Calculations on nitrogen at the Σ5 (310)[001] symmetric tilt grain boundary in fcc copper (one impurity atom per 0.81 nm²) with RPBE (remark: the same calculation in r2SCAN missed its lab check) yield an E_seg at the most stable segregation site, relative to an interstitial site in bulk Cu (negative if bound) of -0.70 eV.